DFT results

* double perovskite NaBa2IO6: r²SCAN static dielectric constant κ 12.6
* gamma-Ca2GeO4: r²SCAN constant-volume specific heat capacity at 298 K 0.620 kJ/(kg K)
* CoIn2O4 in Fd-3m, at 600 K: r2SCAN+U third-order force as a percentage of the second-order force for classical thermal displacements 25, percentage contribution of four-phonon processes to the scattering of heat-carrying phonons 10, percentage of κ_lat carried by phonon coherences 5
* Sr2Cu2ZrS5 in C2/m, No. 12, at T = 300 K: r²SCAN median mean free path Λ of thermal energy carriers 12 nm, thermal-conductivity-weighted median phonon group velocity 2.3 km s⁻¹, median heat-carrier lifetime 5.1 ps